Calculated properties

Within rVV10, a neutral O interstitial in K2TaNbO6 (Amm2) (30-atom cell, from the pure elements) (remark: doubtful: it includes the strain energy of another functional's geometry) is found to have an E_f of 1.7 eV.